DFT results

Formula; Symmetry; Method; Result
La₃YS₄; C2/m, monoclinic; r²SCAN; "elastic constant (C44) 37.3 GPa; elastic constant (C55) 53.1 GPa; elastic constant (C66) 78.5 GPa; elastic constant (C15) -12.2 GPa; elastic constant (C25) -25.9 GPa; elastic constant (C35) 37.1 GPa"
Y₅Rh₆In; Immm, orthorhombic; r²SCAN; "elastic constant (C44) 44.8 GPa; elastic constant (C55) 37.2 GPa; elastic constant (C66) 42.7 GPa"
SrYCuSi₃; Fmmm, orthorhombic; r²SCAN; "elastic constant (C44) 55.7 GPa; elastic constant (C55) 73.8 GPa; elastic constant (C66) 53.9 GPa"
Ag(PF₆)₂; P-1, triclinic; r²SCAN+rVV10; "elastic constant (C45) -5.2 GPa; elastic constant (C46) -1.1 GPa; elastic constant (C56) -1.2 GPa"
YP₂; P2₁/c, monoclinic; r²SCAN; "elastic constant (C11) 158 GPa; elastic constant (C12) 43.3 GPa; elastic constant (C13) 50.5 GPa; elastic constant (C22) 162 GPa; elastic constant (C23) 55.6 GPa; elastic constant (C33) 166 GPa"
Hf3Co2Ga4; P-6; r²SCAN; "elastic constant (C11) 240 GPa; elastic constant (C12) 88.0 GPa; elastic constant (C13) 121 GPa; elastic constant (C33) 201 GPa; elastic constant (C44) 109 GPa"
Bi₂FeGaO₆; P1, triclinic; r²SCAN+U; "elastic constant (C45) -5.3 GPa; elastic constant (C46) -7.3 GPa; elastic constant (C56) -21.9 GPa"
NiIrSn₄; P4/mmm, tetragonal; r²SCAN; "elastic constant (C11) 164 GPa; elastic constant (C12) 88.0 GPa; elastic constant (C13) 79.2 GPa; elastic constant (C33) 178 GPa; elastic constant (C44) 42.3 GPa; elastic constant (C66) 46.3 GPa"
C₁₂H₁₃CdNO₆S₂; P2₁, monoclinic; r²SCAN+rVV10; "elastic constant (C11) 42.3 GPa; elastic constant (C12) 7.2 GPa; elastic constant (C13) 9.0 GPa; elastic constant (C22) 28.6 GPa; elastic constant (C23) 10.8 GPa; elastic constant (C33) 17.3 GPa"
Co₅RhO₈; R-3m, rhombohedral; r²SCAN+U; "elastic constant (C11) 316 GPa; elastic constant (C12) 138 GPa; elastic constant (C13) 150 GPa; elastic constant (C33) 372 GPa; elastic constant (C44) 71.6 GPa; elastic constant (C14) 20.2 GPa"
MnTi₂S₄; C2/m, monoclinic; r²SCAN; "elastic constant (C11) 127 GPa; elastic constant (C12) 37.8 GPa; elastic constant (C13) 33.6 GPa; elastic constant (C22) 154 GPa; elastic constant (C23) 32.6 GPa; elastic constant (C33) 144 GPa"
Y₄Bi₂AsS; P2/m, monoclinic; r²SCAN+rVV10; "elastic constant (C44) 63.1 GPa; elastic constant (C55) 62.7 GPa; elastic constant (C66) 46.0 GPa; elastic constant (C15) -18.7 GPa; elastic constant (C25) 18.3 GPa; elastic constant (C35) 0.1 GPa"
LuCoGe; Pnma; r²SCAN; "elastic constant (C11) 199 GPa; elastic constant (C12) 42.1 GPa; elastic constant (C13) 62.5 GPa; elastic constant (C22) 221 GPa; elastic constant (C23) 85.3 GPa; elastic constant (C33) 172 GPa"
Sr₃Ga₄Sn₂; C2/m, monoclinic; r²SCAN; "elastic constant (C11) 71.9 GPa; elastic constant (C12) 23.3 GPa; elastic constant (C13) 25.4 GPa; elastic constant (C22) 117 GPa; elastic constant (C23) 21.8 GPa; elastic constant (C33) 92.1 GPa"
La₁₀Se₁₉; P4₂/n, tetragonal; r²SCAN+rVV10; "elastic constant (C11) 128 GPa; elastic constant (C12) 38.7 GPa; elastic constant (C13) 41.4 GPa; elastic constant (C33) 127 GPa; elastic constant (C44) 33.7 GPa; elastic constant (C66) 40.1 GPa"
Y6Ag5Sn; Immm; r²SCAN; "elastic constant (C44) 34.4 GPa; elastic constant (C55) 17.7 GPa; elastic constant (C66) 38.1 GPa"
C₁₀H₁₀Cl₂; P2₁, monoclinic; r²SCAN+rVV10; elastic constant (C46) 0.3 GPa
Ca2CoWO6; R3; r²SCAN+U; elastic constant (C15) -2.0 GPa
Ba₂NdAlO₅; P2₁, monoclinic; r²SCAN; elastic constant (C46) -6.8 GPa
LaAlTe₂; Pm, monoclinic; r²SCAN+rVV10; "elastic constant (C11) 77.4 GPa; elastic constant (C12) 39.2 GPa; elastic constant (C13) 32.8 GPa; elastic constant (C22) 90.9 GPa; elastic constant (C23) 31.1 GPa; elastic constant (C33) 105 GPa"
Ti₂Rh₅Sn; Pbam, orthorhombic; r²SCAN; "elastic constant (C11) 355 GPa; elastic constant (C12) 120 GPa; elastic constant (C13) 161 GPa; elastic constant (C22) 364 GPa; elastic constant (C23) 167 GPa; elastic constant (C33) 325 GPa"
Ag6PdF8; P-31m; r²SCAN; "elastic constant (C11) 98.7 GPa; elastic constant (C12) 67.2 GPa; elastic constant (C13) 52.6 GPa; elastic constant (C33) 53.3 GPa; elastic constant (C44) 14.0 GPa; elastic constant (C15) 3.2 GPa"
Ti4FeAl2O; P-3m1; r²SCAN; "elastic constant (C11) 211 GPa; elastic constant (C12) 89.1 GPa; elastic constant (C13) 93.8 GPa; elastic constant (C33) 243 GPa; elastic constant (C44) 55.8 GPa; elastic constant (C14) -14.1 GPa"
FeCo₃Sb₁₂; R-3, rhombohedral; r²SCAN; "elastic constant (C11) 169 GPa; elastic constant (C12) 44.0 GPa; elastic constant (C13) 52.2 GPa; elastic constant (C33) 160 GPa; elastic constant (C44) 70.2 GPa; elastic constant (C14) -11.3 GPa"